Calculated properties

Within HISS, O interstitial near the amorphous HfO2/amorphous Al2O3 interface (3.1 Å into the amorphous HfO2 from interface 1, bonded to 2 Hf + 1 O at charge +2, bonded to 3 Hf at charge -2) (remark: one site in one model; a metastable level in HSE06; not converged with the cell's size; the same calculation in HSE06 missed its lab check) is found to have a transition level above valence band of amorphous HfO2 (+2/+1) of 1.40 eV. Within TASK, an O-vacancy defect with H and F added, near the a-HfO2/a-SiO2 heterointerface (1.2 Å into the amorphous HfO2 from interface 1) (remark: one site in one model; the same calculation in HSE06 missed its lab check) is found to have a transition level above valence band of amorphous HfO2 (+2/0) of 2.70 eV.